ordered SrTi$_{0.5}$Hf$_{0.5}$O$_3$ (Amm2, no. 38) was studied in MACE-MPA-0 (machine-learned potential), where its incompressibility equals 134 GPa. La$_2$ScFeO$_6$ (lanthanum scandium iron oxide) (P$\bar{6}$m2, no. 187) was studied in SevenNet-0 (machine-learned potential) (remark: not the ground state), where its incompressibility equals 138 GPa. Within PBEsol, Ga$_2$NAs (P$\bar{4}$m2, no. 115) (cell parameters taken from Ga$_2$NP) is found to have an incompressibility of 139 GPa. Within PBEsol, V$_2$WNb intermetallic (Fm$\bar{3}$m, no. 225) is found to have an incompressibility of 225 GPa. Nb$_5$Al$_2$C$_3$ (niobium aluminum carbide) (R$\bar{3}$m, no. 166) was studied in PET-OMAD-S (machine-learned potential), where its incompressibility equals 173 GPa. Within MACE-MPA-0 (machine-learned potential), RhIrO4 (Cmmm) is found to have an incompressibility of 219 GPa. Within PET-OMat-S (machine-learned potential), Ni$_3$Ag$_3$Sn$_2$ intermetallic (Pm, no. 6) is found to have an incompressibility of 99 GPa. ordered In$_{0.5}$Al$_{0.5}$P$_{0.25}$As$_{0.75}$ (Pmm2, no. 25) was studied in PBEsol, where its incompressibility equals 67 GPa.